{"compound": "La2Ir4CuSn3", "space_group": "P-4m2", "method": "r2SCAN meta-GGA", "main component V_zz of the EFG tensor at La [×10²¹ V/m²]": 3.88, "quadrupole asymmetry parameter for lanthanum": 0.68, "absolute value of eQV_zz/h at the lanthanum nucleus [MHz]": 19.3, "highest La NQR frequency [MHz]": 3.93, "main component V_zz of the EFG tensor at Cu [×10²¹ V/m²]": -1.08, "quadrupole asymmetry parameter for copper": 0.00}